crystal; system; method; remark; Eth for recoil ejection [eV]; threshold recoil energy divided by the unrelaxed removal energy
initially clean asymmetric-dimer Si(100)-p(2×2) with H added to a coverage of 10.2 × 10¹⁴ atoms/cm²; recoil ejection of H from the surface, PKA: outermost H with 1 H–Si bond to the surface, direction: outward normal, cell: 1.18 nm², temperature: 0 K; r²SCAN molecular dynamics; this method missed its lab check on differences between elements' cohesive energies; 3.60; 1.03